Computed values

CuAgB2S4 (I-4), +1.2% biaxial strain in the (100) plane; r²SCAN (remark: without LO-TO splitting); ω_max(Γ) 639 cm-1
Mg4SeTe3 (Cmmm); PET-OMAD-S (machine-learned potential) (remark: without LO-TO splitting); ω_max(Γ) 292 cm-1